stannite-type Cu2CoSiS4, at 2.5 GPa / DFT-LDA / electronic DOS in a window of about ±0.4 eV centered on the Fermi energy 0.461 states/eV per atom / maximum site-projected spin moment 1.793 μB
Mn4InAlB4 in Cmmm, spin polarization neglected / WC / electronic DOS in a window of about ±0.4 eV centered on the Fermi energy 0.695 states/eV per atom
TaSiC2 in P3m1, ordering with P3m1 symmetry, 38% of pairs unlike / RPBE / electronic DOS in a window of about ±0.4 eV centered on the Fermi energy 0.308 states/eV per atom
Sb in P63/mmc / PBE+D3(BJ) / electronic DOS in a window of about ±0.4 eV centered on the Fermi energy 0.650 states/eV per atom
RuFeO3 in R3m / vdW-DF-C09 / electronic DOS in a window of about ±0.4 eV centered on the Fermi energy 0.800 states/eV per atom / maximum site-projected spin moment 3.190 μB
Pb3ZrNb2O9 in P4mm, +1.6% uniaxial strain along [001], other dimensions held / GGA-PBEsol / electronic DOS in a window of about ±0.4 eV centered on the Fermi energy 0.293 states/eV per atom / strain energy 2.832 meV atom⁻¹ / longitudinal stress in uniaxial tension (+) or compression (−) 3.988 GPa
Ga5AlN5P in P3m1 / DFT-LDA / electronic DOS in a window of about ±0.4 eV centered on the Fermi energy 0.053 states/eV per atom
WSe3 in P6/mmm / GGA-PBE / electronic DOS in a window of about ±0.4 eV centered on the Fermi energy 0.745 states/eV per atom / polycrystalline shear modulus in the Voigt-Reuss-Hill approximation 30.09 GPa / VRH Young's modulus 76.80 GPa / C11 118.2 GPa / C12 29.99 GPa / C13 17.10 GPa
RuCo2TiSi8 in Pmmm, constrained to the RuCo2NiSi8 lattice / GGA-PBEsol / electronic DOS in a window of about ±0.4 eV centered on the Fermi energy 0.497 states/eV per atom
Hf2ZrCN2 in C2, -2.4% biaxial strain in the (001) plane / GGA-PBE / electronic DOS in a window of about ±0.4 eV centered on the Fermi energy 0.256 states/eV per atom / average in-plane normal stress (+ tensile, − compressive) -12.99 GPa
WIrO4 in Pmmm, +0.5% uniaxial strain along [100] / GGA-PBE / electronic DOS in a window of about ±0.4 eV centered on the Fermi energy 0.479 states/eV per atom
PdSi in Pnma, constrained to the NiSi lattice / revTPSS / electronic DOS in a window of about ±0.4 eV centered on the Fermi energy 0.202 states/eV per atom
WMo3N2 in Cm, -3% biaxial strain in the (001) plane / GGA-PBE / electronic DOS in a window of about ±0.4 eV centered on the Fermi energy 0.563 states/eV per atom / strain energy 28.33 meV atom⁻¹ / average in-plane normal stress (+ tensile, − compressive) -12.60 GPa
HfNb5N6 in R32 / GGA-PBEsol / electronic DOS in a window of about ±0.4 eV centered on the Fermi energy 0.277 states/eV per atom
TaWSe4 in P-3m1 / r2SCAN+D3(BJ) / electronic DOS in a window of about ±0.4 eV centered on the Fermi energy 0.338 states/eV per atom
MnIrSi in Pnma, constrained to the MnCoSi lattice / GGA-PBE / electronic DOS in a window of about ±0.4 eV centered on the Fermi energy 0.652 states/eV per atom / spin polarization near E_F -11.67 % / maximum site-projected spin moment 2.452 μB
TiTa3Co8 in P3m1, uniaxial strain ε = +1.5% along [0001] / GGA-PBEsol / electronic DOS in a window of about ±0.4 eV centered on the Fermi energy 1.436 states/eV per atom / strain energy 3.099 meV atom⁻¹ / longitudinal stress in uniaxial tension (+) or compression (−) 5.530 GPa
PbSi3C3Sn in P3m1 / rev-vdW-DF2 / electronic DOS in a window of about ±0.4 eV centered on the Fermi energy 0.202 states/eV per atom
In7CCl12 in R-3 / PBE+D3(BJ) / electronic DOS in a window of about ±0.4 eV centered on the Fermi energy 0.181 states/eV per atom
Ru3Co6Ni5 in P3m1 / GGA-PBE / electronic DOS in a window of about ±0.4 eV centered on the Fermi energy 1.253 states/eV per atom / spin polarization near E_F -25.40 % / maximum site-projected spin moment 1.732 μB
NbMoS4 in P-3m1, +1.6% biaxial strain in the (0001) plane, other dimensions held / PBE+D3(BJ) (remark: doubtful: the average over energy may be far from the value at the Fermi level itself, and can even change the other way) / electronic DOS in a window of about ±0.4 eV centered on the Fermi energy 0.356 states/eV per atom
spinel Co3S4 / GGA-PBE / electronic DOS in a window of about ±0.4 eV centered on the Fermi energy 0.662 states/eV per atom
NbTi3O8 in C2/m, +0.75% biaxial strain in the (001) plane / GGA-PBE (remark: doubtful) / electronic DOS in a window of about ±0.4 eV centered on the Fermi energy 0.360 states/eV per atom / spin polarization near E_F 27.08 %
PbSi2S in Cm, at 4.5 GPa / GGA-PBE (remark: doubtful) / electronic DOS in a window of about ±0.4 eV centered on the Fermi energy 0.307 states/eV per atom